Computed values

When a t-Hf₀.₅Zr₀.₅O₂ (100) slab in vacuum (P42/nmc, 8 cation layers) (indexed on a 3.6 × 3.6 × 5.2 Å cell, Hf and Zr in alternate planes, with 5 H2O taken up on each face per 37 Å² cell) is calculated with r2SCAN+rVV10 (remark: not checked against measurements; some molecules are loosely bound and turn easily; sensitive to the arrangement of H), the mean bond length in cation layer 1 (counted from the face with the higher vacuum level) is 2.106 Å, the mean bond length in cation layer 2 (counted from the face with the higher vacuum level) is 2.160 Å, the mean bond length in cation layer 3 (counted from the face with the higher vacuum level) is 2.154 Å, the mean bond length in cation layer 4 (counted from the face with the higher vacuum level) is 2.152 Å, the mean bond length in cation layer 5 (counted from the face with the higher vacuum level) is 2.150 Å and the mean bond length in cation layer 6 (counted from the face with the higher vacuum level) is 2.140 Å. We ran r2SCAN+rVV10 on a free-standing (011) slab of polar orthorhombic (Pca21) HfO₂ with 8 cation layers (polar axis c, with 1 × (O²⁻ added on the positive face and O²⁻ taken off on the negative face) per 37 Å² cell) (remark: not checked against measurements; it may have no barrier to the lower form; only metastable) and found that its mean bond length in cation layer 1 (counted from the polarization's positive face) is 2.005 Å, its mean bond length in cation layer 2 (counted from the polarization's positive face) is 2.112 Å, its mean bond length in cation layer 3 (counted from the polarization's positive face) is 2.150 Å, its mean bond length in cation layer 4 (counted from the polarization's positive face) is 2.152 Å, its mean bond length in cation layer 5 (counted from the polarization's positive face) is 2.145 Å and its mean bond length in cation layer 6 (counted from the polarization's positive face) is 2.123 Å. We ran r2SCAN+rVV10 on a vacuum-separated ZrO₂ (001) slab containing 5 cation layers and constructed from the monoclinic structure (space group P21/c) (bare) (remark: not checked against measurements) and found that its mean bond length in cation layer 1 (counted from the surface, mean of both faces) is 2.066 Å, its mean bond length in cation layer 2 (counted from the surface, mean of both faces) is 2.126 Å and its mean bond length in cation layer 3 (counted from the surface, mean of both faces) is 2.134 Å.